Q: What does GW (G0W0@r²SCAN) give for AgIn5S4Se4 (space group No. 111)?
A: The calculated largest energy gap near the Fermi level is 1.078 eV and the calculated occupied-unoccupied gap is 1.078 eV.

Q: What does vdW-DF-cx give for a film, in (10-10) orientation, of Al6La2Pd (about 10 Å thick, orientation given in the ordered crystal's axes, with indium in place of the outermost aluminum)?
A: The work function φ is 3.45 eV.

Q: What does PBEsol+DMFT give for a neutral Mn antisite on the Sb site in CoMn2Sb (space group No. 216) (32-site supercell)?
A: The largest paramagnetic-state d-shell local moment at long times is 3.443 μ_B and the largest instantaneous d-shell magnetic moment is 3.608 μ_B.

Task: estimate the DFT-LDA result for the (110) surface of ScNbRuRh (space group F-43m) (8.9 Å film) (remark: doubtful: it includes the strain energy of another functional's geometry).
Answer: surface energy γ 2.19 J/m2